Computed values

Compound	Space group	Theory	Result
(112̄0)-oriented Sc₃Cu₂Ga surface	P3̄m1	r2SCAN meta-GGA	electron work function 3.81 eV
KCuSe	P6₃/mmc	perturbation theory (r2SCAN)	ε∞ (AMSET input) 6.5
CoSn₂	I4/mcm	OFR2	mass density 9.22 g/cm^3; density of states at the Fermi level 0.49 per eV per atom
Ca₃V₁₀O₂₅	P1	r2SCAN+U	E_form -2.60 eV atom⁻¹